formula, symmetry, theory, E_f [eV atom⁻¹]
La3Sb5O12, "I-43m, no. 217", DFT (r2SCAN), -2.37
CoPdPt4, "P4/mmm, no. 123", DFT (r2SCAN), -0.08
Cs2ZnSe2, "Ibam, no. 72", r2SCAN+rVV10, -1.26
CaPt2Si2, "P4/nmm, no. 129", DFT (r2SCAN), -1.01
KAg2F3, "Cmc21, no. 36", DFT (r2SCAN), -1.72
C10H16N2S4, "P-1, no. 2", r2SCAN+rVV10, -0.07
Ti5WZn4, "P4/mmm, no. 123", DFT (r2SCAN), -0.20
CaRh2Zn2, "P4/mbm, no. 127", DFT (r2SCAN), -0.42